Calculated properties

a mean-field microkinetic model on rev-vdW-DF2 (worse than guessing on published processes) predicts that thermal Ir ALD on Ir(100) using (MeCp)Ir(COD) followed by NH3 (doses: 10 Pa for 2 s then 100 Pa for 10 s, with 5 s purges, cod: 1,5-cyclooctadiene) (remark: this model missed its lab check; the model has no sink for the precursor's carbon, so any that stays limits growth; no growth of Ir, with solid C favoured; that may be false, as this functional puts deposition too far uphill) has a net growth per cycle of iridium at a deposition temperature of 100 °C of 0.00 atoms/nm², a net growth per cycle of iridium at a deposition temperature of 200 °C of 0.00 atoms/nm² and a net growth per cycle of iridium at a deposition temperature of 300 °C of 0.00 atoms/nm².